First-principles data

transition-state theory on r2SCAN+rVV10 predicts that dichlorodimethylsilane adsorbed on SiOCH model surface of methylated a-SiO2 (2.8 Si-CH3/nm², 1.4 OH/nm²) (supercell area of 1.45 nm²) (remark: not checked against measurements; one patch of a glass that a learned potential made; the slab may have a lower form) has an activation energy of non-dissociative desorption at 250 °C (Arrhenius) of 0.48 eV, a log10 of the desorption prefactor of the molecularly adsorbed species in s⁻¹ at 250 °C of 16.4, a log10(k_des/s⁻¹) for molecular desorption at 150 °C of 10.6, a log10(k_des/s⁻¹) for molecular desorption at 250 °C of 11.7, a log10(k_des/s⁻¹) for molecular desorption at 350 °C of 12.5 and a log10(k_des/s⁻¹) for molecular desorption at 450 °C of 13.0.
transition-state theory on optB88-vdW//r2SCAN+rVV10 gives (benzene)(1,3-cyclohexadiene)ruthenium adsorbed on a full inhibitor layer of (dimethylamino)trimethylsilane (bound by SiMe3(NMe2) → SiC5H14N* + ½ H2; 1.9 per nm²) on bare (0001) face of ruthenium (supercell area of 1.57 nm²) (remark: not checked against measurements; with estimated vibrations) an activation energy of non-dissociative desorption at 250 °C (Arrhenius) of 0.66 eV, a log10(k_des/s⁻¹) for molecular desorption at 150 °C of 10.0, a log10(k_des/s⁻¹) for molecular desorption at 250 °C of 11.5 and a log10(k_des/s⁻¹) for molecular desorption at 350 °C of 12.5.
transition-state theory on r2SCAN+rVV10 predicts that MoCl5 adsorbed on a full inhibitor layer of (dimethylamino)dimethyl(octyl)silane (bound by SiMe2(nOct)(NMe2) → SiC11H26N* + CH3*; 1.3 per nm²), less one molecule per cell, on bare (110) face of tungsten (supercell area of 1.48 nm²) (remark: not checked against measurements; the inhibitors move aside, over an unknown barrier; with estimated vibrations) has an activation energy of non-dissociative desorption at 400 °C (Arrhenius) of 6.77 eV, a log10 of the desorption prefactor of the molecularly adsorbed species in s⁻¹ at 400 °C of 18.7, a log10(k_des/s⁻¹) for molecular desorption at 250 °C of -46.5, a log10(k_des/s⁻¹) for molecular desorption at 400 °C of -32.0 and a log10(k_des/s⁻¹) for molecular desorption at 550 °C of -22.8.
transition-state theory on r2SCAN+rVV10 predicts that MoCl5 adsorbed on a-Si3N4 surface at coverages of 4.3 nm⁻² for F and 4.3 nm⁻² for NH (supercell area of 1.16 nm²) (remark: not checked against measurements; one patch of a glass that a learned potential made; the slab has a lower form) has an activation energy of non-dissociative desorption at 250 °C (Arrhenius) of 0.87 eV, a log10 of the desorption prefactor of the molecularly adsorbed species in s⁻¹ at 250 °C of 17.6, a log10(k_des/s⁻¹) for molecular desorption at 150 °C of 7.2, a log10(k_des/s⁻¹) for molecular desorption at 250 °C of 9.2, a log10(k_des/s⁻¹) for molecular desorption at 350 °C of 10.5 and a log10(k_des/s⁻¹) for molecular desorption at 450 °C of 11.5.
transition-state theory on rev-vdW-DF2//r2SCAN+rVV10 predicts that 1,3-diisopropylimidazol-2-ylidene adsorbed on clean TiN(100) (supercell area of 1.16 nm²) (remark: not checked against measurements; crowded by its periodic images) has an activation energy of non-dissociative desorption at 250 °C (Arrhenius) of 1.47 eV, a log10(k_des/s⁻¹) for molecular desorption at 150 °C of 0.3, a log10(k_des/s⁻¹) for molecular desorption at 250 °C of 3.7, a log10(k_des/s⁻¹) for molecular desorption at 350 °C of 5.9 and a log10(k_des/s⁻¹) for molecular desorption at 450 °C of 7.5.